Simulation summary

vdW-DF run on YSc2CuAl3Ge2(010) slab in No. 38, 5.9 Å thick layer (remark: doubtful: it includes the strain energy of another functional's geometry) finished: surface formation energy = 1.12 J/m²
r2SCAN+SOC run on Ca2SnSe4(010) slab in No. 55, 11.7 Å thick layer (remark: doubtful: it includes the strain energy of another functional's geometry) finished: surface formation energy = 0.62 J/m²